When thermal ALD of HfSi on Si-terminated HfSi(210) (axes b < c < a) from Hf(N(CH3)2)3Cp, then SiHCl3, then H2 (doses: 10 Pa for 2 s then 100 Pa for 10 s then 100 Pa for 10 s, with 5 s purges) is calculated with a mean-field microkinetic model on RPBE//rev-vdW-DF2 (worse than guessing on published processes) (remark: this model missed its lab check; the model has no sink for the precursor's carbon, so any that stays limits growth; some by-products' volatility is assumed; no growth of HfSi; that may be false, as this functional puts deposition too far uphill; the amount may depend on the film's assumed reach), the net growth per cycle (GPC) of Hf at 300 °C is 0.00 atoms/nm² and the net growth per cycle (GPC) of Si at 300 °C is 0.00 atoms/nm².
We ran a mean-field microkinetic model on optB88-vdW//rev-vdW-DF2 (worse than guessing on published processes) on thermal ALD of HfN on Hf/N-terminated HfN(100) using HfI4, NH3 and H2 in sequence (doses: 10 Pa for 2 s then 100 Pa for 10 s then 100 Pa for 10 s, with 5 s purges) (remark: this model missed its lab check; the model lacks some of a nitride's states, so a lack of growth may be false; no growth of HfN; that may be false, as this functional puts deposition too far uphill) and found that its net growth per cycle (GPC) of Hf at 100 °C is 0.00 atoms/nm², its net growth per cycle (GPC) of N at 100 °C is 0.0076 atoms/nm², its net growth per cycle (GPC) of Hf at 200 °C is 0.00 atoms/nm², its net growth per cycle (GPC) of N at 200 °C is 0.00 atoms/nm², its net growth per cycle (GPC) of Hf at 300 °C is 0.0051 atoms/nm² and its net growth per cycle (GPC) of N at 300 °C is 0.0068 atoms/nm².